First-principles data

## BaSrZn [F-43m]
GGA-PBEsol results
second-order elastic constant C44: 3.47 GPa
unscreened plasma energy averaged over polarisation directions: 2.810 eV
⟨ρλ⟩ (orientational average): 18.96 10⁻¹⁶ Ω m²
Poisson's ratio νH in the Hill approximation: 0.339
longitudinal wave speed cL in a polycrystal: 2.522 km/s
transverse wave speed cT in a polycrystalline solid: 1.244 km/s

## GeGaSbSe [P3m1]
rev-vdW-DF2 results
second-order elastic constant C44: 15.99 GPa
Poisson's ratio νH in the Hill approximation: 0.243

## Al4Pt2Ru [R-3m]
PET-OMAD-S (machine-learned potential) results
second-order elastic constant C44: 82.23 GPa
Poisson's ratio νH in the Hill approximation: 0.271
longitudinal wave speed cL in a polycrystal: 5.418 km/s
transverse wave speed cT in a polycrystalline solid: 3.039 km/s
ΘD (elastic): 408.7 K

## SnInRhRu [F-43m]
HSE results
second-order elastic constant C44: 65.70 GPa
Poisson's ratio νH in the Hill approximation: 0.346
longitudinal wave speed cL in a polycrystal: 4.918 km/s
transverse wave speed cT in a polycrystalline solid: 2.388 km/s
ΘD (elastic): 315.2 K

## CaRuPtSi2 [I-4m2]
MACE-MPA-0 (machine-learned potential) results
second-order elastic constant C44: 53.48 GPa
Poisson's ratio νH in the Hill approximation: 0.298
longitudinal wave speed cL in a polycrystal: 5.112 km/s
transverse wave speed cT in a polycrystalline solid: 2.743 km/s
ΘD (elastic): 353.9 K

## Zn2NaKSb2 [P-3m1]
PET-OMAD-S+D3(BJ) (machine-learned potential) results
second-order elastic constant C44: 16.22 GPa
Poisson's ratio νH in the Hill approximation: 0.206
longitudinal wave speed cL in a polycrystal: 3.668 km/s
transverse wave speed cT in a polycrystalline solid: 2.232 km/s
ΘD (elastic): 249.1 K

## In3P2As [I-4m2]
MACE-MPA-0 (machine-learned potential) results
second-order elastic constant C44: 35.62 GPa
Poisson's ratio νH in the Hill approximation: 0.320
Vickers hardness (empirical model): 3.948 GPa
longitudinal wave speed cL in a polycrystal: 4.524 km/s
transverse wave speed cT in a polycrystalline solid: 2.328 km/s
ΘD (elastic): 256.8 K

## NbW2TaP4 [P-6m2]
PET-OMat-S (machine-learned potential) results
second-order elastic constant C44: 184.4 GPa
Poisson's ratio νH in the Hill approximation: 0.234
longitudinal wave speed cL in a polycrystal: 6.085 km/s
transverse wave speed cT in a polycrystalline solid: 3.588 km/s
ΘD (elastic): 477.3 K

## Mo2ScB6 [P6/mmm]
PET-OMat-S (machine-learned potential) results
second-order elastic constant C44: 195.1 GPa
Poisson's ratio νH in the Hill approximation: 0.216
longitudinal wave speed cL in a polycrystal: 8.796 km/s
transverse wave speed cT in a polycrystalline solid: 5.291 km/s
ΘD (elastic): 835.8 K

## Al3CuP2S2 [P-4m2]
PET-OMat-S (machine-learned potential) results
second-order elastic constant C44: 51.04 GPa
Poisson's ratio νH in the Hill approximation: 0.289
longitudinal wave speed cL in a polycrystal: 6.871 km/s
transverse wave speed cT in a polycrystalline solid: 3.743 km/s
ΘD (elastic): 459.7 K

## Al2In2Sb3As [R3m]
MACE-MPA-0 (machine-learned potential) results
second-order elastic constant C44: 18.16 GPa
Poisson's ratio νH in the Hill approximation: 0.304
Vickers hardness (empirical model): 3.158 GPa
longitudinal wave speed cL in a polycrystal: 3.929 km/s
transverse wave speed cT in a polycrystalline solid: 2.084 km/s
ΘD (elastic): 220.3 K

## V2TiW3C6 [P3m1]
PET-OMAD-S (machine-learned potential) results
second-order elastic constant C44: 183.4 GPa
Poisson's ratio νH in the Hill approximation: 0.297
longitudinal wave speed cL in a polycrystal: 6.783 km/s
transverse wave speed cT in a polycrystalline solid: 3.647 km/s
ΘD (elastic): 568.4 K

## ZnNi6Ta [P-6m2]
PET-OMat-S (machine-learned potential) results
second-order elastic constant C44: 61.57 GPa
Poisson's ratio νH in the Hill approximation: 0.330
longitudinal wave speed cL in a polycrystal: 5.300 km/s
transverse wave speed cT in a polycrystalline solid: 2.667 km/s
ΘD (elastic): 390.6 K

## InKMg2S4 [I-42m]
MACE-MPA-0 (machine-learned potential) results
second-order elastic constant C44: 17.21 GPa
Poisson's ratio νH in the Hill approximation: 0.348
longitudinal wave speed cL in a polycrystal: 4.303 km/s
transverse wave speed cT in a polycrystalline solid: 2.076 km/s
ΘD (elastic): 234.8 K

## LiInTe2 (lithium indium ditelluride) [R-3m]
PET-MAD-S 1.6 (machine-learned potential) results
second-order elastic constant C44: 24.25 GPa
Poisson's ratio νH in the Hill approximation: 0.218
longitudinal wave speed cL in a polycrystal: 3.357 km/s
transverse wave speed cT in a polycrystalline solid: 2.015 km/s
ΘD (elastic): 221.0 K

## BeCu2SnSe4 [I-4]
GGA-PBEsol results
second-order elastic constant C44: 40.32 GPa
Poisson's ratio νH in the Hill approximation: 0.312
longitudinal wave speed cL in a polycrystal: 4.423 km/s
transverse wave speed cT in a polycrystalline solid: 2.310 km/s
ΘD (elastic): 278.5 K

## AuK2H [R-3m]
PET-MAD-S 1.6 (machine-learned potential) results
second-order elastic constant C44: 13.03 GPa
Poisson's ratio νH in the Hill approximation: 0.234
longitudinal wave speed cL in a polycrystal: 2.542 km/s
transverse wave speed cT in a polycrystalline solid: 1.497 km/s
ΘD (elastic): 160.6 K

## AgSc5S8 [F-43m]
GGA-PBEsol results
second-order elastic constant C44: 27.10 GPa
Poisson's ratio νH in the Hill approximation: 0.379
longitudinal wave speed cL in a polycrystal: 5.693 km/s
transverse wave speed cT in a polycrystalline solid: 2.516 km/s
ΘD (elastic): 304.8 K

## GaPt2Sc [P4/mmm]
PET-OMAD-S (machine-learned potential) results
second-order elastic constant C44: 38.29 GPa
Poisson's ratio νH in the Hill approximation: 0.372
longitudinal wave speed cL in a polycrystal: 4.053 km/s
transverse wave speed cT in a polycrystalline solid: 1.828 km/s
ΘD (elastic): 243.6 K

## LuGeS [P4/nmm]
PET-MAD-S 1.6 (machine-learned potential) results
second-order elastic constant C44: 48.41 GPa
Poisson's ratio νH in the Hill approximation: 0.215
longitudinal wave speed cL in a polycrystal: 4.664 km/s
transverse wave speed cT in a polycrystalline solid: 2.809 km/s
ΘD (elastic): 343.2 K

## GaNiP [F-43m]
AM05 results
second-order elastic constant C44: 45.81 GPa
unscreened plasma energy averaged over polarisation directions: 4.814 eV
⟨ρλ⟩ (orientational average): 14.06 10⁻¹⁶ Ω m²
Poisson's ratio νH in the Hill approximation: 0.387
longitudinal wave speed cL in a polycrystal: 5.365 km/s
transverse wave speed cT in a polycrystalline solid: 2.303 km/s

## VMoTaO6 [P42nm]
MACE-MPA-0 (machine-learned potential) results
remark: not the ground state
second-order elastic constant C44: 73.83 GPa
Poisson's ratio νH in the Hill approximation: 0.328
longitudinal wave speed cL in a polycrystal: 6.949 km/s
transverse wave speed cT in a polycrystalline solid: 3.514 km/s
ΘD (elastic): 516.3 K

## InCuSiSe4 [I-4]
MACE-MPA-0 (machine-learned potential) results
second-order elastic constant C44: 24.69 GPa
Poisson's ratio νH in the Hill approximation: 0.288
longitudinal wave speed cL in a polycrystal: 3.353 km/s
transverse wave speed cT in a polycrystalline solid: 1.831 km/s
ΘD (elastic): 205.1 K

## Ti2SiO [R3m]
MACE-MPA-0 (machine-learned potential) results
remark: doubtful: it relaxed to a cell whose proportions differ from the given one's by over 8%
second-order elastic constant C44: 51.08 GPa
Poisson's ratio νH in the Hill approximation: 0.365
longitudinal wave speed cL in a polycrystal: 7.321 km/s
transverse wave speed cT in a polycrystalline solid: 3.378 km/s
ΘD (elastic): 490.9 K

## HfSi6C2Ge5 [R3m]
MACE-MPA-0 (machine-learned potential) results
second-order elastic constant C44: 22.34 GPa
Poisson's ratio νH in the Hill approximation: 0.346
longitudinal wave speed cL in a polycrystal: 5.199 km/s
transverse wave speed cT in a polycrystalline solid: 2.524 km/s
ΘD (elastic): 316.1 K

## Al2CuPd [Fm-3m]
GGA-PBEsol results
second-order elastic constant C44: 95.42 GPa
Poisson's ratio νH in the Hill approximation: 0.358

## Sr2RbO6At [R-3]
PET-MAD-S 1.6 (machine-learned potential) results
second-order elastic constant C44: 15.98 GPa
Poisson's ratio νH in the Hill approximation: 0.325
longitudinal wave speed cL in a polycrystal: 3.681 km/s
transverse wave speed cT in a polycrystalline solid: 1.873 km/s
ΘD (elastic): 239.2 K

## Sn2InAu [P4/mmm]
PET-OMat-S (machine-learned potential) results
second-order elastic constant C44: 17.67 GPa
Poisson's ratio νH in the Hill approximation: 0.393
longitudinal wave speed cL in a polycrystal: 2.782 km/s
transverse wave speed cT in a polycrystalline solid: 1.167 km/s
ΘD (elastic): 134.2 K

## CaSrNI [P-6m2]
PET-OMat-S (machine-learned potential) results
second-order elastic constant C44: 22.11 GPa
Poisson's ratio νH in the Hill approximation: 0.251
longitudinal wave speed cL in a polycrystal: 4.285 km/s
transverse wave speed cT in a polycrystalline solid: 2.472 km/s
ΘD (elastic): 278.5 K

## FrRuF6 [R-3]
GGA-PBEsol results
second-order elastic constant C44: 2.80 GPa
Poisson's ratio νH in the Hill approximation: 0.247
longitudinal wave speed cL in a polycrystal: 1.778 km/s
transverse wave speed cT in a polycrystalline solid: 1.030 km/s
ΘD (elastic): 127.5 K

## AuAgTi4Zr6 [I4/mmm]
PET-MAD-S 1.6 (machine-learned potential) results
second-order elastic constant C44: 55.05 GPa
Poisson's ratio νH in the Hill approximation: 0.350
longitudinal wave speed cL in a polycrystal: 4.313 km/s
transverse wave speed cT in a polycrystalline solid: 2.074 km/s
ΘD (elastic): 254.4 K

## Ga4CdSb4Se [R3m]
PET-OMAD-S (machine-learned potential) results
second-order elastic constant C44: 20.59 GPa
Poisson's ratio νH in the Hill approximation: 0.288
longitudinal wave speed cL in a polycrystal: 3.781 km/s
transverse wave speed cT in a polycrystalline solid: 2.064 km/s
ΘD (elastic): 224.5 K